Simulation summary

triclinic SnHfSiGeO7 [P1] by optPBE-vdW (remark: doubtful: the cell and its end members may not have kept one structure) -> ΔH_mix relative to SnHfGe2O7 (C2) and SnHfSi2O7 (C2) 3.484 meV per atom